Calculated properties

We ran r2SCAN meta-GGA on Na dissolved in tantalum(III) nitride (TaN) in P-62m, #189 (Δμ_i ≤ 0 and vacancy E_f ≥ 0 as the only bounds on the rich limits, no limits from other compounds) (remark: this method missed its lab check; may not be converged with the cell's size; this route is in doubt) and found that its equilibrium activation energy for diffusion by the Ta vacancy mechanism, relative to its most stable site (Ta-rich limit) is 7.33 eV and its activation energy for Ta-vacancy-mediated diffusion at equilibrium under N-rich conditions, referenced to the most stable site is 4.63 eV.
When Bi dissolved in tantalum heminitride (Ta2N) in P-31m, #162 (Δμ_i ≤ 0 and vacancy E_f ≥ 0 as the only bounds on the rich limits, no limits from other compounds) is calculated with RPBE on r2SCAN geometries (remark: the same calculation in r2SCAN missed its lab check; this route is in doubt), the equilibrium activation energy for diffusion by the Ta vacancy mechanism, relative to its most stable site (Ta-rich limit) is 4.87 eV and the activation energy for Ta-vacancy-mediated diffusion at equilibrium under N-rich conditions, referenced to the most stable site is 3.70 eV.
When La dissolved in tantalum(IV) carbide (TaC) in Fm-3m, #225 (Δμ_i ≤ 0 and vacancy E_f ≥ 0 as the only bounds on the rich limits, no limits from other compounds) is calculated with optB86b-vdW on r2SCAN geometries (remark: the same calculation in r2SCAN missed its lab check), the equilibrium activation energy for diffusion by the Ta vacancy mechanism, relative to its most stable site (Ta-rich limit) is 8.09 eV and the activation energy for Ta-vacancy-mediated diffusion at equilibrium under C-rich conditions, referenced to the most stable site is 7.49 eV.